| formula | symmetry | system | theory | remark | result |
|---|---|---|---|---|---|
| Si on Ga's site with added H near the interface of Al2O3 on GaN(0001) | - | 0.9 Å into the GaN from interface 1, the Ga face, (0001), of GaN against Al2O3 | HISS | one site in one model; shallow levels aren't counted; the passivant doesn't stay bonded at the defect | q(E_F = E_VBM), GaN 2 e; equilibrium charge state with E_F at the conduction band edge of GaN 0.00 e |
| single Ta adatom on hydroxylated monoclinic HfO2(-111), with 2.3 terminal OH and 2.3 bridging OH per nm² | - | including any reaction with the surface | GGA-PBEsol | the same calculation in r2SCAN+rVV10 missed its lab check; may include a change of the surface itself; it reacts with the surface, and a lower structure may well be missing | adsorption energy relative to the isolated gas-phase atom (positive = exothermic) 4.90 eV |
| amorphous InZnO_x (In/Zn = 1/3) | - | O atom (neighbours Zn at 1.95 Å (which has 4 O), In at 2.09 Å (5 O), In at 2.16 Å (6 O), In at 2.32 Å (6 O)), defect-free, quenched sample 7, 1 eV broadening, energy scale calibrated to ZnO's measured peak | r2SCAN with half a core hole | such values missed their lab check; a learned potential made the glass | O K-edge XANES onset energy at σ = 0.25 Mb 531.28 eV; O K-edge XAS centroid (528–548 eV) 538.67 eV; energy of the 1st of 3 peaks in the oxygen K-edge X-ray absorption spectrum 534.0 eV; energy position of oxygen K-edge XANES peak 2 of 3 536.9 eV; energy of the 3rd of 3 peaks in the O K-edge XAS spectrum 539.8 eV |
| CF₂ adsorbed on the hydroxylated monoclinic ZrO₂ (001) surface (7.5 bridging OH/nm²) | - | coverage 0.93 per nm², reacted: split into CF (on O and Zr) and F (on Zr), 1 C-F bond opened | RPBE-D3//r2SCAN+rVV10 | not checked against measurements; other products may be lower | adsorption energy with surface reaction, referenced to the gas-phase molecule (exothermic negative) -2.28 eV |
| W on Ga's site near the interface of amorphous Al2O3 on amorphous InGa3Zn2O8 | - | 0.6 Å into the amorphous InGa3Zn2O8 from interface 1, at a site bonded to 4 O, Fermi level at the VBM of amorphous InGa3Zn2O8, against bcc W and α-Ga | HISS | one site in one model; includes a wider rearrangement of the stack; a lower state of another sort isn't counted; not converged with the cell's size; a hybrid's energy for a metal is a doubtful reference; not checked against measurements | formation energy, charge state +3 -10.07 eV |
| cubic In₃AlAs₄ | P4̄3m, #215 | indium-site scandium (Sc_In), an ordered alloy, with the pure elements as reservoirs | r2SCAN+rVV10 with HSE06 band edges | not checked against measurements | defect formation energy at mid-gap -1.20 eV; lowest-formation-energy charge state at midgap 0.00 e |
| low-density non-crystalline InGaZnO₄ (mass density 4.75 g/cm³) | - | O atom (of those within 4 Å) whose 1s level changes most at an O vacancy holding one H (charge +1) | r2SCAN ΔSCF | not checked against measurements; a learned potential made the glass; without the cell's charged background, about 0.2 eV higher per unit of positive charge; some sites include a lasting rearrangement of the glass | O 1s BE shift vs. the defect-free film's O mean (average of 24 sites) 0.27 eV; ΔBE(O 1s) relative to the O mean in the defect-free film (min of 24 sites) -0.29 eV; highest of 24 site-resolved oxygen 1s binding-energy shifts, with the oxygen mean in the defect-free film taken as zero 0.83 eV |
| reaction H2* + Cl* → HCl* + H* on Si-terminated IrSi(011) (axes b < a < c) precovered with 8.9 Cl per nm² | - | 1.57 nm² cell | rev-vdW-DF2 | this method missed its lab check on clean surfaces' barriers; it binds differently on the clean surface | difference in gas-referenced transition-state energy between the covered and clean surfaces (covered − clean) 0.73 eV |
| tetragonal MoSi₂ | I4/mmm, #139 | yttrium diffusion by exchange with a vacancy, on Mo's site, paired with a vacancy of Mo | r2SCAN meta-GGA | - | Bader charge on Y in the most stable configuration 1.36 e; m_Y, lowest-energy state 0 μ_B; ground-state relaxation volume 11.4 Å³; shortest Y–Si interatomic distance in the most stable configuration 2.71 Å; shortest Y–Mo interatomic distance in the most stable configuration 3.11 Å |
| hexagonal Ti₃SiC₂ | P6₃/mmc, #194 | one H atom captured by the Ti monovacancy, the lowest of the inequivalent Ti sites, H next to 3 Ti, one Si atom moved from its own site to a site of Ti, including the vacancy's formation, H taken from H2 gas, removed Ti referred to the pure element | r2SCAN meta-GGA | not checked against measurements | energy of solution ΔE_sol (ZPE not included) 3.98 eV; heat of solution with zero-point correction 4.05 eV |
| amorphous InZnO_x (In/Zn = 1/5) | - | O atom (bonded to 4 Zn at 1.93 to 2.03 Å), defect-free, quenched sample 3 | HSE06 on r2SCAN geometries | such values missed their lab check; a learned potential made the glass | ¹⁷O NMR quadrupolar coupling parameter C_Q 3.13 MHz |
| bare Cu(100) | - | C atom (bonded to 2 H, C and S) of intact adsorbed EtSH, coverage 0.99 per nm² | r2SCAN ΔSCF on r2SCAN+rVV10 geometries | not checked against measurements | core-level C 1s binding-energy shift (relative to C bonded to 2 H, C and S in gaseous EtSH, after adding the adsorbate-free surface's work function) -1.42 eV; initial-state part of the C 1s shift (relative to C bonded to 2 H, C and S in gaseous EtSH, after adding the adsorbate-free surface's work function) 1.38 eV; final-state (screening) part of the C 1s shift (relative to C bonded to 2 H, C and S in gaseous EtSH, after adding the adsorbate-free surface's work function) -2.80 eV |
| the reaction Rh(hfac)(CO)2(g) + 3 O3(g) + 9/2 H2(g) → Rh(s) + CF3CHO(g) + CO2(g) + 3 CO(g) + 3 O2(g) + CH4(g) + H2O(g) + 3 HF(g) | - | hfac: hexafluoroacetylacetonate | r2SCAN+rVV10//rev-vdW-DF2 | this method missed its lab check, putting depositions too far uphill | reaction energy (electronic) -11.57 eV; thermodynamic driving force as ΔG of reaction at 200 °C, each gas at 1 bar -14.89 eV; thermodynamic driving force as ΔG of reaction at 300 °C, each gas at 1 bar -15.68 eV; thermodynamic driving force as ΔG of reaction at 400 °C, each gas at 1 bar -16.44 eV |
| Ga_Al point defect close to the interface of amorphous Al₂O₃ on amorphous In₃GaZn₂O₈ | - | 2.3 Å into the amorphous Al2O3 from interface 2, at a site bonded to 4 O | TASK | one site in one model; shallow levels aren't counted | stable charge state across the a-In₃GaZn₂O₈ band gap 0.00 e |
| (0001) surface of α-Al₂O₃, hydroxylated with 15.3 bridging OH per nm² | - | reaction O-Ta(NtBu)(NEt2)2* + H2O → O-Ta(NtBu)(NEt2)(OH)* + HNEt2 (co-reactant's ligand exchange; following O-H* + Ta(NtBu)(NEt2)3 → O-Ta(NtBu)(NEt2)2* + HNEt2; the grafted Ta is bonded to one O and two OH of the surface), 1.37 nm² cell | HSE06-D3(BJ)//r2SCAN+rVV10 | - | energy of the slab's lowest unoccupied state relative to the vacuum level after reaction and removal of any gas-phase product -0.84 eV |
| Al/Cu-terminated θ-CuAl₂(101) slab with adsorbed AlCl | - | 1.41 nm² cell | optB88-vdW//rev-vdW-DF2 | not checked against measurements | E_ads per adsorbate at 0.7 nm⁻² (average, negative = bound) -1.80 eV; E_ads per adsorbate at 4.3 nm⁻² (average, negative = bound) -1.91 eV; E_ads per adsorbate at 5.7 nm⁻² (average, negative = bound) -1.92 eV; E_ads per adsorbate at 7.1 nm⁻² (average, negative = bound) -1.93 eV; E_ads per adsorbate at 8.5 nm⁻² (average, negative = bound) -1.88 eV; E_ads per adsorbate at 9.9 nm⁻² (average, negative = bound) -1.80 eV |